Simulation summary

[r2SCAN on r2SCAN+rVV10 geometries] Rh(111) (clean surface), surface Rh atom (bonded to 9 Rh, and to O of the adsorbate; level with the adsorbate-free surface's top heavy atom; one of 3 alike) beside the adsorbed product of the step H2O → OH* + H* (H2O dissociates at a bond to H), at a coverage of 1.01/nm² (remark: the product may have lower forms): Bader charge of Rh (ground state) = 0.12 e, Bader charge of Rh (with the core hole, counting its charge) = 0.00 e